Calculated properties

[DFT-PBEsol] trigonal LiHf₂N₃ [P3̄m1]: static refractive index n(0) averaged over directions = 2.868, extraordinary minus ordinary refractive index = -0.667
[DFT-PBEsol] trigonal lithium aluminum telluride [P3̄m1]: static refractive index n(0) averaged over directions = 3.295
[DFT-PBEsol] rhombohedral Ba₂AuO₂F [R3̄m]: static refractive index n(0) averaged over directions = 1.939, extraordinary minus ordinary refractive index = -0.052
[DFT-r2SCAN] orthorhombic CaSn₂Se₃ [Immm], under +0.75% shear between [001] and [010] (remark: doubtful): static refractive index n(0) averaged over directions = 3.975
[DFT-PBEsol] YSi2NbO8 [I-4]: static refractive index n(0) averaged over directions = 2.224, extraordinary minus ordinary refractive index = -0.053
[DFT-PBEsol] Li2PbSe2 [P-3m1]: static refractive index n(0) averaged over directions = 2.870
[DFT-PBEsol] Li2GaO2F [P-3m1]: static refractive index n(0) averaged over directions = 1.770, extraordinary minus ordinary refractive index = -0.155
[DFT-PBEsol] MgTiRhGa [F-43m]: static refractive index n(0) averaged over directions = 4.839, extraordinary minus ordinary refractive index = 0.000
[DFT-PBEsol] trigonal LaYCN₂O₂ [P3m1]: static refractive index n(0) averaged over directions = 2.060, extraordinary minus ordinary refractive index = 0.322
[DFT-PBEsol] rhombohedral Ga₄Al₃P₇ [R3m]: static refractive index n(0) averaged over directions = 3.095
[DFT-PBEsol] rhombohedral ZnHfO₃ [R3̄]: static refractive index n(0) averaged over directions = 2.185, extraordinary minus ordinary refractive index = -0.132
[DFT-PBEsol] SrCaNI [P63mc]: static refractive index n(0) averaged over directions = 2.413, extraordinary minus ordinary refractive index = 0.005
[DFT-PBEsol] orthorhombic SnHf₂SiO₈ [Immm]: static refractive index n(0) averaged over directions = 2.115
[DFT-PBEsol] rhombohedral Ca₂SSe [R3̄m], ε_biax = -1.5% in the (0001) plane: static refractive index n(0) averaged over directions = 2.369, extraordinary minus ordinary refractive index = 0.001
[DFT-PBEsol] Mg2Cd2S3Se [P3m1]: static refractive index n(0) averaged over directions = 2.309
[DFT-PBEsol] CsLiTe [P-6m2]: static refractive index n(0) averaged over directions = 2.119
[DFT-r2SCAN] triclinic Cs₂Bi₂O₅ [P1], ε_[100] = -2.25%, uniaxial: static refractive index n(0) averaged over directions = 1.901
[DFT-PBEsol] rhombohedral GeSi₆C₇ [R3m]: static refractive index n(0) averaged over directions = 2.699, extraordinary minus ordinary refractive index = 0.050
[DFT-PBEsol] MgBiS2I [C2/m]: static refractive index n(0) averaged over directions = 2.912
[DFT-PBEsol] trigonal KMgTeI [P3m1]: static refractive index n(0) averaged over directions = 2.051, extraordinary minus ordinary refractive index = -0.104
[DFT-PBEsol] tetragonal YGe₂TaO₈ [I4̄]: static refractive index n(0) averaged over directions = 2.228, extraordinary minus ordinary refractive index = -0.089
[DFT-r2SCAN] monoclinic Lu₂BiAsO₈ [C2], ε_biax = +1.2% in the (001) plane: static refractive index n(0) averaged over directions = 2.147
[DFT-PBEsol] orthorhombic HfSnGe₂O₈ [Cmmm]: static refractive index n(0) averaged over directions = 2.148
[DFT-PBEsol] tetragonal InGaAl₂P₄ [P4̄2m]: static refractive index n(0) averaged over directions = 3.089